Computed values

Calculations on WTe3O12 (space group P-1) with DFT-r2SCAN yield an energy separation between the two highest valence bands of 0.00 eV.
With DFT-r2SCAN, we obtain for CeRhPbH2 (space group P6_3/mmc) a 450 nm reflectance of 40 %, a 550 nm reflectance of 31 %, a 633 nm reflectance of 32 % and a 650 nm reflectance of 33 %.
With r²SCAN shifted to the HSE06 gap, we obtain for AgZnPO4 (space group I-4) an ordinary refractive index at 589 nm of 1.69 and an index of refraction along c at a wavelength of 589 nm of 1.68.
Calculations on G-phase Mg6Ni16Ge7 with DFT-r2SCAN yield a plasma energy ħω_p of 2.41 eV, an RMS Fermi velocity of 2.03 ×10⁵ m/s and an electrical resistivity times electron MFP of 19.8 ×10⁻¹⁶ Ω m².
With r²SCAN+U+rVV10, we obtain for FeGeF4 (space group C2/c) an electron m* at 13° relative to the c axis of 0.68 m_0, an electron effective mass along the b axis of 1.3 m_0 and a m_n* at 13° to the bc-plane normal of 1.3 m_0.
With DFT-r2SCAN, we obtain for Sc2RuSi2 (space group C2/m) an ε_2^inter(3 eV) of 15 and an ε_2^inter(5 eV) of 9.1.
Calculations on Ba2CuMgV2F14 (space group C2/c) with r²SCAN+U yield an opposite-spin valence band edge below the VBM of 1.64 eV and an absolute difference between majority- and minority-spin CBM energies of 2.05 eV.
Calculations on Ca2PaScP4 (space group P2/m) with DFT-r2SCAN yield an effective mass of electrons of 0.42 m_0.